Task: estimate the r2SCAN with HSE06 band edges result for an O-site vacancy (V_O) in lanthanum monosilicate (La2SiO5) in P21/c (Wyckoff site 4e at 0.11, 0.13, 0.95, growth conditions giving the lowest defect formation energy) (remark: further charges may be stable).
Answer: midgap formation energy -0.04 eV

Q: What does r²SCAN give for VYOSe2(100) surface in C2/m (outermost layer O, subsurface Y)?
A: The work function is 2.95 eV.

Q: What does r²SCAN give for a neutral S-site vacancy (V_S) in HgAg2GeS4 in I-42m (sulfur chemical potential at its upper limit)?
A: The formation energy without structural relaxation is 2.57 eV and the change in net magnetic moment is 0.0 Bohr magnetons.

Task: estimate the r²SCAN result for SnIn5Mg6(123) surface in Immm (outermost layer SnIn5Mg6, subsurface SnIn5Mg6).
Answer: In surface-atom displacement along the outward normal, referenced to the slab center 0.05 Å, Mg surface-atom displacement along the outward normal, referenced to the slab center -0.01 Å and Sn surface-atom displacement along the outward normal, referenced to the slab center 0.01 Å

Q: What does HSE06 give for Ce(SO4)2·4H2O in Fddd?
A: The theoretical band gap of the monolayer is 2.58 eV.

Q: What does HSE06 give for LaSi2P6(010) surface in Cmc21 (outermost layer 3 P, subsurface LaP3, from the bulk band edges)?
A: The valence band maximum below the vacuum level is 5.29 eV.

Q: What does r2SCAN with HSE06 band edges give for interstitial H (H_i) in SbP5O14 in Pnma?
A: The (+/-) transition level above the valence band is 3.74 eV and the (+/-) transition level below the conduction band is 2.59 eV.

Q: What does HSE06 give for a random alloy of In0.631Al0.369P in F-43m?
A: The theoretical E_gap is 2.29 eV.